tetragonal CsNa2BN2 [I4/mmm, no. 139]
functional: HSE
calculated smallest direct band-gap energy Eg,dir: 3.78 eV
bandgap calculated with spin–orbit coupling (SOC): 3.59 eV
ρ_calc: 3.61 g/cm3
signed distance to the hull of all other phases (positive above): 9 meV per atom

tetragonal Ga4GeSb2Se [I-42m, no. 121]
functional: HSE
calculated smallest direct band-gap energy Eg,dir: 0.72 eV

monoclinic CdGa4As4S [Cm, no. 8]
functional: r²SCAN
calculated smallest direct band-gap energy Eg,dir: 0.93 eV

monoclinic SmTiO3Cl [C2/m, no. 12]
functional: HSE
remark: 4f levels left out
calculated smallest direct band-gap energy Eg,dir: 5.05 eV
bandgap calculated with spin–orbit coupling (SOC): 5.02 eV

monoclinic Sr5Bi2O2 (strontium bismuth oxide) [C2/m, no. 12]
functional: HSE
calculated smallest direct band-gap energy Eg,dir: 1.42 eV
bandgap calculated with spin–orbit coupling (SOC): 0.98 eV
ρ_calc: 5.46 g/cm3
signed distance to the hull of all other phases (positive above): 128 meV per atom

MgInGaO4 [P4122]
functional: r2SCANh
calculated smallest direct band-gap energy Eg,dir: 3.78 eV
bandgap calculated with spin–orbit coupling (SOC): 3.78 eV
ρ_calc: 5.81 g/cm3
signed distance to the hull of all other phases (positive above): 33 meV per atom

Sb2SiO5 [Cmc21]
functional: HSE
calculated smallest direct band-gap energy Eg,dir: 4.44 eV
bandgap calculated with spin–orbit coupling (SOC): 4.34 eV
ρ_calc: 5.25 g/cm3
signed distance to the hull of all other phases (positive above): 79 meV per atom

orthorhombic BaAg4Se3 (barium silver selenide) [Cmcm, no. 63]
functional: HSE
calculated smallest direct band-gap energy Eg,dir: 0.81 eV

tetragonal zirconium silicate [I4_1/amd, no. 141]
functional: HSE
calculated smallest direct band-gap energy Eg,dir: 6.77 eV
bandgap calculated with spin–orbit coupling (SOC): 6.49 eV
ρ_calc: 4.66 g/cm3
signed distance to the hull of all other phases (positive above): -20 meV per atom
measured: band gap 6.5 eV (body-centred tetragonal, approximate experimental value), density 4.7 g/cm³ (zircon, mineral)

tetragonal Rb2NiO2 (rubidium nickel oxide) [I4/mmm, no. 139]
functional: r2SCAN+U
calculated smallest direct band-gap energy Eg,dir: 2.74 eV

PdS2 [C2/c]
functional: HSE
calculated smallest direct band-gap energy Eg,dir: 1.40 eV

orthorhombic RbBaTaS4 (rubidium barium tantalum sulfide) [Pnma, no. 62]
functional: HSE
calculated smallest direct band-gap energy Eg,dir: 3.39 eV

stannite Cu2CdSiTe4 [I-42m]
functional: HSE
calculated smallest direct band-gap energy Eg,dir: 1.28 eV

cubic BaSr3O4 (barium strontium oxide) [Pm-3m, no. 221]
functional: HSE
calculated smallest direct band-gap energy Eg,dir: 3.90 eV

orthorhombic BaAg2SnS4 (barium silver tin sulfide) [I222, no. 23]
functional: HSE
calculated smallest direct band-gap energy Eg,dir: 1.94 eV
bandgap calculated with spin–orbit coupling (SOC): 1.38 eV
measured: band gap 1.88 eV (orthorhombic, single crystal)

rhombohedral NiPtF6 (nickel platinum fluoride) [R-3, no. 148]
functional: HSE
calculated smallest direct band-gap energy Eg,dir: 4.31 eV